Computed values

Q: What does LDA give for a film with its surfaces parallel to the (001) planes of intermetallic AuGa (approximately 9 Å thick, with La on the outermost Ga sites)?
A: The work function is 3.89 eV.